Crystal & Space group & Case & Theory & Remark & Density of states N(E) averaged over approximately E_F ± 0.4 eV [states/eV per atom] \\
\hline
Ti2MoRu4Ag & P4/mmm & - & MS-PBEl & - & 0.636 \\
TaMoCu3Ni3 & P-6m2 & 1 + 1 superlattice & r2SCAN+rVV10 & - & 1.008 \\
Ag4SbBi & F-43m & - & r2SCAN+D3(BJ)-ATM & - & 0.353 \\
Nb3In & Pm-3n & - & r²SCAN & doubtful: the average over energy may be far from the value at the Fermi level itself, and can even change the other way & 1.249 \\
Hf2Zr4Pt3Rh3 & Pmmm & 1 + 1 superlattice & OFR2 & - & 0.515 \\
Co2CuAl2 & I4mm & - & HSE & - & 0.248 \\
Zn2Si & Fm-3m & - & WC & - & 0.229 \\
B11 TiAu & P4/nmm & - & LDA & - & 0.617 \\